monoclinic HfO2 in P21/c, F on O's site next to interstitial F, charge -1, spin 1/2, on the O site with 3 Hf at a mean 2.08 Å, about C1 symmetry, nucleus: Hf with 7 O at 2.04 to 2.21 Å, 4.06 Å from the atom with the most spin by DD-PBE0 on HSE06 geometries => Voronoi spin population of the atom 0.019 electrons
alpha-quartz silicon(IV) oxide in P3221, trigonal, boron–magnesium defect pair (BSi–MgSi), charge 0, spin 1/2, about C1 symmetry, nucleus: Si with 4 O at 1.57 to 1.66 Å, 4.27 Å from the atom with the most spin by HSE06 hybrid DFT => Voronoi spin population of the atom 0.000 electrons
c-elemental silicon, yttrium interstitial defect (Y_i), charge 0, spin 3/2, about Td symmetry, nucleus: Si with 4 Si at 2.35 Å, 9.73 Å from the atom with the most spin, mean of 12 alike by HSE06 hybrid DFT (remark: the ground state is unsure; probably depends on the cell's size) => Voronoi spin population of the atom 0.004 electrons, s-projected spin magnetization within the atom's PAW sphere 0.001 electrons
sinoite (disilicon dinitride oxide), vacancy–vacancy defect pair (VN–VSi), charge 0, spin 1/2, about C1 symmetry, nucleus: Si with 1 O at 1.63 Å and 3 N at 1.72 to 1.73 Å, 3.71 Å from the atom with the most spin by PBEsol on HSE06 geometries => Voronoi spin population of the atom 0.001 electrons